At the HSE06 ΔSCF on r2SCAN+rVV10 geometries level, a surface O atom (bonded to Hf, and to Hf of the adsorbate; 0.7 Å above the adsorbate-free surface's top heavy atom) beside the adsorbed product of the step O-H* + (O)2HfCl2* → (O)3HfCl* + HCl (earlier: HfCl4 binds at O-H and loses Cl as HCl, then the grafted group loses Cl as HCl to another O-H) on OH-terminated m-HfO2(001) (7.6 bridging OH nm⁻²) (adsorbed at a surface density of 0.95 × 10¹⁴ per cm²) (remark: its lab check passed, but had no case like this; the product may have lower forms) shows an O 1s BE (vs. E_vac of the adsorbate-free surface, one-point calibration to experiment) of 534.43 eV and a binding energy offset of the oxygen 1s photoemission peak from the substrate's own peak of -0.88 eV.
At the rev-vdW-DF2 level, the band of the Si-O stretch of O bonded to Hf and Si (mixed with the symmetric Hf-O stretch of O bonded to Hf and Si; the higher in wavenumber of 2 such; one mode per cell) at the reacting site after the step Hf-O-H* + SiH3(NiPr2) → Hf-O-SiH3* + HNiPr2 (earlier: HfCl4 binds at O-H and loses Cl as HCl, then H2O replaces the grafted group's Cl with OH, releasing HCl (three times)) on SiO2(101) (α-cristobalite, 4.9 single silanols/nm²) (in-plane cell area of 1.6 nm²) (remark: the product may have lower forms) shows an average length of the stretching bonds of 1.637 angstrom.